Calculated properties

crystal  space group  case  functional  remark  result
ZrNbN$_{2}$ (zirconium niobium nitride)  P6$_{3}$mc  neutral $\mathrm{Zr_{Nb}}$, relative to the pure elements, supercell of 32 atoms  vdW-DF2  -  E$_{f}$ -1.50 eV
FrCdCl$_{3}$ (francium cadmium chloride)  Pm$\bar{3}$m  neutral $\mathrm{V_{Cd}}$, relative to the pure elements, supercell of 40 atoms  DFT-PBEsol  -  E$_{f}$ 4.53 eV
(0 0 1) intermetallic HfCoAl$_{2}$ surface  Cmcm  film thickness 6.6 Å  DFT-PBEsol  -  WF 3.94 eV
intermetallic TaPtCu$_{4}$  F$\bar{4}$3m  $\mathrm{Ni_{Cu}}$, 1 out of 16  DFT-r2SCAN  -  DOS within ~0.4 eV of E$_{F}$ 0.450 states/eV per atom
Zr2Ti4TaMoGe4  I4mm  -  PET-MAD-S 1.6 (machine-learned potential)  -  K$_{0}$ 134 GPa
intermetallic Co$_{5}$RuNi$_{6}$Cu$_{3}$  P31m  -  DFT-r2SCAN  doubtful: it includes the strain energy of another functional's geometry  mixing energy relative to Co$_{2}$Ni$_{2}$Cu and Ru$_{2}$Ni$_{2}$Cu in the P$\bar{3}$m1 structure 27.70 meV atom⁻¹
C40 TaSi2  P6422  La substituting for Ta, 1 in 18  SG4  doubtful: it includes the strain energy of another functional's geometry  substitutional energy 3.69 eV
Y3Ru2In  P4/mmm  Pb substituting for In, 1 in 4  r2SCAN+SOC  -  substitutional energy 0.03 eV